First-principles data

Within PBE+D3, LiAuO (I4/mmm) is found to have a calculated E$_{gap}$ of 0.95 eV.
AgY$_{2}$Ge$_{2}$ (P4/mbm) (+2% (100) biaxial strain) was studied in DFT-PBE, where its c lattice constant equals 4.360 angstrom, its ρ equals 6.399 g/cm3, its mean nearest-neighbour distance equals 2.768 angstrom, its minimum distance from Ag to its nearest neighbors equals 2.772 angstrom, its distance from silver to the furthest atom in its first coordination sphere equals 2.872 angstrom and its strain component in the direction normal to (100) equals -1.648 %.
Within MACE-MPA-0 (machine-learned potential), Sc$_{8}$YInN$_{10}$ (P$\bar{1}$) is found to have an E$_{f}$ of -1.70 eV per atom.
ScTi$_{3}$N$_{4}$ (Pm$\bar{3}$m) (-1% (001) biaxial strain) was studied in DFT-PBE, where its average DOS within approximately ±0.2 eV of the Fermi level equals 0.378 states/eV per atom, its E(ε) − E(0) equals 4.086 meV atom⁻¹ and its average in-plane normal stress (+ tensile, − compressive) equals -6.438 GPa.
Ge4ScBi3Te10 (Pm) was studied in r2SCANh (remark: doubtful: the step to a band edge, which was taken from another method's bands, may not hold here), where its calculated E$_{gap}$ equals 1.08 eV.
Within PBE+D3(BJ), InBNSb (P3m1) is found to have a V/N of 17.5 Å3/atom.
MgP$_{2}$TiTe$_{6}$ (C2) was studied in PBE+D3(BJ) (remark: not the ground state), where its V/N equals 27.9 Å3/atom.
In$_{6}$As$_{3}$SbP$_{2}$ (P31m) was studied in HSE03, where its calculated minimum direct energy gap equals 0.607 eV.
B2 AgMg (Pm$\bar{3}$m) was studied in PET-OMat-S (machine-learned potential), where its K$_{0}$ equals 62 GPa. Experiment gives AgMg (Pm-3m) a bulk modulus of 64.8 GPa (beta', single crystal, 350 K, from single-crystal elastic constants).
Within SevenNet-l3i5 (machine-learned potential), Ga$_{2}$GeSiO$_{7}$ (Cm) is found to have a V/N of 11.4 Å3/atom.
Fe$_{3}$Pd (Pm$\bar{3}$m) was studied in PW91 (remark: not the ground state; doubtful: the cells may be in different spin or electronic states, so their differences needn't come from the stated change), where its net magnetic moment μ equals 2.12 μB/atom.
Within DFT-HSE06, ZrC (R3m) is found to have a calculated minimum direct energy gap of 1.437 eV.
Within DFT-PBEsol, Al4Sb3P (P-43m) (+3% uniaxial strain along [111]) (remark: doubtful) is found to have a one-third of the trace of the high-frequency dielectric tensor of 11.70.
Within DFT-PBEsol, AlGaB2As4 (P-42m) is found to have a ρ of 4.839 g/cm3, a mean nearest-neighbour distance of 2.212 angstrom, an a of 5.154 angstrom, a c lattice constant of 5.399 angstrom and a ⟨d$_{NN}$⟩ (As site, 4-fold coordination) of 2.274 angstrom.
Within DFT-PBE, YInGaN$_{3}$ (I4mm) is found to have an a of 3.381 angstrom, a c lattice constant of 13.48 angstrom, a ρ of 6.802 g/cm3 and a mean nearest-neighbour distance of 2.136 angstrom.
Within DFT-r2SCAN, Mo (at a pressure of 4 GPa) is found to have an average DOS within approximately ±0.2 eV of the Fermi level of 0.566 states/eV per atom and a mean Fermi velocity ⟨v$_{F}$⟩ of 8.433 10⁵ m/s.